crystal	system	theory	remark	result
aqueous deprotonation step [Sb(HO$_2$)(OH)$_5$]⁻ → [Sb(O$_2$)(OH)$_5$]²⁻ + H⁺	ligand, in any protonation state: peroxide	r2SCAN-D4/SMD//B3LYP-D4 with 12 explicit outer waters	the same calculation in ωB97M-V/SMD missed its lab check; the method's mean absolute error on like measurements is 2.6 log units	−log₁₀ K$_a$ (T = 25 °C) 11.2
aqueous equilibrium [Cd(C6H5O7)(H2O)5]⁻ ⇌ [Cd(C6H5O7)(OH)(H2O)]²⁻ + 3 H2O + H⁺	ligand, in any protonation state: citrate	ωB97M-V/SMD//B3LYP-D4 with no outer waters and a literature proton hydration energy	this method missed its lab check; the method's mean absolute error on like measurements is 4.1 log units	−log₁₀ K$_a$ (T = 25 °C) 9.2; standard Gibbs energy of reaction (Δ$_r$G°) at 25 °C 52.6 kJ mol⁻¹
ionization equilibrium [Co(C$_2$O$_4$)(H$_2$O)$_4$]⁺ ⇌ H⁺ + [Co(C$_2$O$_4$)(OH)(H$_2$O)$_3$] in aqueous media	ligand, in any protonation state: oxalate	ωB97M-V/C-PCM//B3LYP-D4 with no outer waters and a literature proton hydration energy	the same calculation in ωB97M-V/SMD missed its lab check	−log₁₀ K$_a$ (T = 25 °C) -5.1
aqueous deprotonation with ligand loss [Pb(C$_2$H$_3$O$_2$)(H$_2$O)$_3$]⁺ → [Pb(C$_2$H$_3$O$_2$)(OH)(H$_2$O)] + H$_2$O + H⁺	ligand, in any protonation state: acetate	r2SCAN-D4/SMD//B3LYP-D4 with 12 explicit outer waters	the same calculation in ωB97M-V/SMD missed its lab check; the method's mean absolute error on like measurements is 2.6 log units	−log₁₀ K$_a$ (T = 25 °C) 4.6
the aqueous equilibrium [Sc(C2H6O7P2)(H2O)5]⁺ ⇌ [Sc(C2H5O7P2)(H2O)4] + H2O + H⁺	ligand, in any protonation state: 1-hydroxyethane-1,1-diphosphonate	PBE0-D3(BJ)/SMD//B3LYP-D4 with no outer waters and a literature proton hydration energy	the same calculation in ωB97M-V/SMD missed its lab check; the method's mean absolute error on like measurements is 4.1 log units	−log₁₀ K$_a$ (T = 25 °C) 1.7
ionization equilibrium [Sc(C$_2$O$_4$)(H$_2$O)$_5$]⁺ ⇌ H⁺ + [Sc(C$_2$O$_4$)(OH)(H$_2$O)$_4$] in aqueous media	ligand, in any protonation state: oxalate	PBE0-D3(BJ)/SMD//B3LYP-D4 with no outer waters and a literature proton hydration energy	the same calculation in ωB97M-V/SMD missed its lab check; the method's mean absolute error on like measurements is 4.1 log units	−log₁₀ K$_a$ (T = 25 °C) 5.0
aqueous deprotonation with ligand loss [Sn(NO$_3$)(H$_2$O)$_3$]⁺ → [Sn(NO$_3$)(OH)(H$_2$O)] + H$_2$O + H⁺	ligand, in any protonation state: nitrate	ωB97M-V/SMD//B3LYP-D4 with no outer waters and a literature proton hydration energy	this method missed its lab check; the method's mean absolute error on like measurements is 4.1 log units	−log₁₀ K$_a$ (T = 25 °C) -1.6; standard Gibbs energy of reaction (Δ$_r$G°) at 25 °C -9.0 kJ mol⁻¹
dissociation of aqueous [Sn(C$_3$H$_2$O$_4$)(OH)$_2$(H$_2$O)$_2$] into H⁺ and [Sn(C$_3$H$_2$O$_4$)(OH)$_3$(H$_2$O)]⁻	ligand, in any protonation state: malonate	ωB97M-V/SMD//B3LYP-D4 with 12 explicit outer waters plus a DLPNO-CCSD(T) correction found without them	the same calculation in ωB97M-V/SMD missed its lab check; the method's mean absolute error on like measurements is 1.9 log units	−log₁₀ K$_a$ (T = 25 °C) 4.5
aqueous deprotonation step [Ru(C$_6$H$_4$O$_2$)$_2$(H$_2$O)$_2$]⁻ → [Ru(C$_6$H$_4$O$_2$)$_2$(OH)(H$_2$O)]²⁻ + H⁺	ligand, in any protonation state: catecholate	LC-ωPBE-D3(BJ)/SMD//B3LYP-D4 with no outer waters and a literature proton hydration energy	the same calculation in ωB97M-V/SMD missed its lab check; the method's mean absolute error on like measurements is 4.1 log units	−log₁₀ K$_a$ (T = 25 °C) 12.5
the aqueous equilibrium [Pt(C3H2O4)(H2O)2] ⇌ [Pt(C3H2O4)(OH)(H2O)]⁻ + H⁺	ligand, in any protonation state: malonate	ωB97M-V/SMD//B3LYP-D4 with no outer waters and a literature proton hydration energy	this method missed its lab check; the method's mean absolute error on like measurements is 4.1 log units; a structure keeps a stray imaginary mode	−log₁₀ K$_a$ (T = 25 °C) 3.2; standard Gibbs energy of reaction (Δ$_r$G°) at 25 °C 18.5 kJ mol⁻¹
ionization equilibrium [Ag(C$_2$H$_7$NO)(H$_2$O)]⁺ ⇌ H⁺ + [Ag(C$_2$H$_7$NO)(OH)] in aqueous media	ligand, in any protonation state: ethanolamine	PBE0-D3(BJ)/SMD//B3LYP-D4 with no outer waters and a literature proton hydration energy	the same calculation in ωB97M-V/SMD missed its lab check; the method's mean absolute error on like measurements is 4.1 log units	−log₁₀ K$_a$ (T = 25 °C) 11.8
dissociation of aqueous [WO$_2$(C$_3$H$_3$O$_4$)$_2$(H$_2$O)] into H⁺ and [WO$_2$(C$_3$H$_3$O$_4$)$_2$(OH)]⁻	ligand, in any protonation state: malonate	LC-ωPBE-D3(BJ)/SMD//B3LYP-D4 with no outer waters and a literature proton hydration energy	the same calculation in ωB97M-V/SMD missed its lab check; the method's mean absolute error on like measurements is 4.1 log units	−log₁₀ K$_a$ (T = 25 °C) -4.9